First-principles data

At the PBEsol level, monoclinic As1 Ga1 In4 P1 Sb3 [Cm, monoclinic] shows an energy relative to the composition-weighted average of In4GaAs2Sb3 and In4GaP2Sb3 in their Cm forms of 0.034 meV atom⁻¹.